First-principles data

formula & system & functional & substitution energy [eV] \\
\hline
beta-Mn-type Mo$_3$Al$_2$C & In at the Al position (In$_\text{Al}$), 1 in 8 & GGA-PBEsol & 1.1 \\